Computed values

Task: estimate the r2SCAN result for Al₂O₈Si₂Yb (No. 165).
Answer: formation energy from the elements -3.2 eV/atom

Task: estimate the r2SCAN+U result for F₁₉Mn₁₂O₅ (No. 1).
Answer: formation energy from the elements -2.7 eV/atom

Task: estimate the r2SCAN result for CrGaIrTi (No. 216).
Answer: formation energy from the elements -0.6 eV/atom

Task: estimate the r2SCAN+rVV10 result for Ba₃La₃Te₈Y (No. 166).
Answer: formation energy from the elements -1.9 eV/atom

Task: estimate the r2SCAN+U result for CoO₆Sr₃Zn (No. 15).
Answer: formation energy from the elements -2.3 eV/atom

Task: estimate the r2SCAN+rVV10 result for Pd2Te3 (Cmcm).
Answer: formation energy from the elements -0.3 eV/atom

Task: estimate the r2SCAN result for Y4NiTe (Pnma).
Answer: formation energy from the elements -0.6 eV/atom

Task: estimate the r2SCAN+rVV10 result for Al₂Br₈KRb (No. 148).
Answer: formation energy from the elements -1.6 eV/atom

Task: estimate the r2SCAN+rVV10 result for Ag₂SiTe₃ (No. 14).
Answer: formation energy from the elements -0.1 eV/atom

As measured, LuF3 (orthorhombic, Pnma) has a formation enthalpy of -1680 kJ/mol, or -4.353 eV/atom (298 K).
Q: What does r2SCAN give for LuF₃ (lutetium fluoride) (No. 164)?
A: The formation energy from the elements is -4.3 eV/atom.

Task: estimate the r2SCAN+rVV10 result for ZnGa2Te2S2 (C2).
Answer: formation energy from the elements -0.6 eV/atom

Task: estimate the r2SCAN result for NiSn₂ (No. 2).
Answer: formation energy from the elements -0.1 eV/atom

Task: estimate the r2SCAN+rVV10 result for CaCl₆NaNp (No. 163).
Answer: formation energy from the elements -2.5 eV/atom

Task: estimate the r2SCAN+rVV10 result for Cu₂HgI₅ (No. 1).
Answer: formation energy from the elements -0.2 eV/atom

Task: estimate the r2SCAN result for SrYb(CN2)Cl2 (Cm).
Answer: formation energy from the elements -1.8 eV/atom

Q: What does r2SCAN give for NbNi₂Sn (No. 194)?
A: The formation energy from the elements is -0.2 eV/atom.